First-principles data

When tetragonal (P42/nmc) HfO2 with Y on 6.25% of the cation sites and compensating vacancies on 1.56% of the O sites (clamped to the polar phase's (001) plane at 0% biaxial strain, in its own lowest orientation, one quasi-random Hf30Y2O63 cell) is calculated with LDA (remark: not checked against measurements; the tetragonal cell is distorted, and is tetragonal only on average), the middle edge of the pseudocubic cell is 5.041 Å.